First-principles data

With transition-state theory on PBE0-D3(BJ), we obtain for the gas-phase reaction Nb(NEtMe)5 → Nb(NHMe)(NEtMe)4 + C2H4 (remark: not checked against measurements) a log10(k∞/s⁻¹) at 200 °C of -17.8, a log10(k∞/s⁻¹) at 300 °C of -12.3 and a log10(k∞/s⁻¹) at 400 °C of -8.4.